First-principles data

| formula | space group | method | magnetic moment [Bohr magnetons per atom] |
|---|---|---|---|
| Bi4Mg(P2O7)4 | P1 | r²SCAN | 0.03 |